Calculated properties

beta-gallium sesquioxide in No. 12, Li-for-Ga substitution paired with a Sn-for-Ga substitution, charge 0, spin 1/2, on the Ga site with 6 O at a mean 2.00 Å and the Ga site with 6 O at a mean 2.00 Å, about C1 symmetry, nucleus: Ga with 4 O at 1.80 to 1.88 Å, 3.31 Å from the atom with the most spin by PBEsol on HSE06 geometries → CQ(⁶⁹Ga) 18.9 MHz, ∫(ρ↑ − ρ↓) dV over the atom's Voronoi cell -0.002 electrons
wurtzite gallium mononitride in No. 186, As-for-N substitution paired with a Fe-for-Ga substitution, charge 0, spin 5/2, about C3v symmetry, nucleus: Ga with 4 N at 1.94 to 1.97 Å, 4.71 Å from the atom with the most spin by PBEsol on HSE06 geometries → CQ(⁶⁹Ga) 4.66 MHz, ∫(ρ↑ − ρ↓) dV over the atom's Voronoi cell 0.007 electrons
rutile (titanium(IV) oxide), Ga-for-Ti substitution paired with an O vacancy, charge +2, spin 1/2, about C1 symmetry, nucleus: Ga with 5 O at 1.84 to 2.02 Å, part of the defect, 2.02 Å from the atom with the most spin by r2SCAN on HSE06 geometries → CQ(⁶⁹Ga) 25.9 MHz, ∫(ρ↑ − ρ↓) dV over the atom's Voronoi cell -0.009 electrons
InGaZnO4 in P2/m, Li on Zn's site next to W on In's site, Ga and Zn ordered in rows, charge 0, spin 1, on the In site with 6 O at a mean 2.19 Å, about C1 symmetry, nucleus: Ga with 5 O at 1.84 to 2.17 Å, 3.59 Å from the atom with the most spin by DD-PBE0 on HSE06 geometries (remark: sensitive to the k-mesh) → CQ(⁶⁹Ga) 19.4 MHz, ∫(ρ↑ − ρ↓) dV over the atom's Voronoi cell 0.002 electrons
monoclinic zirconium(IV) oxide, Ga-for-Zr substitution paired with a Ga-for-Zr substitution, charge -1, spin 1/2, about C1 symmetry, nucleus: Ga with 6 O at 1.93 to 2.07 Å, part of the defect, 1.98 Å from the atom with the most spin by r2SCAN on HSE06 geometries (remark: this charge is never the stable one) → CQ(⁶⁹Ga) 15.0 MHz, ∫(ρ↑ − ρ↓) dV over the atom's Voronoi cell -0.008 electrons
2H-aluminium nitride, C-for-N substitution paired with a Ga-for-Al substitution, charge +1, spin 1, about C1 symmetry, nucleus: Ga with 3 N at 1.90 to 1.94 Å and 1 C at 2.00 Å, part of the defect, 2.0 Å from the atom with the most spin by DD-PBE0 on HSE06 geometries → CQ(⁶⁹Ga) -15.1 MHz, ∫(ρ↑ − ρ↓) dV over the atom's Voronoi cell 0.024 electrons